First-principles data

CaYIr2Ga (Imm2, No. 44) by DFT (r2SCAN) → bulk modulus B0 116 GPa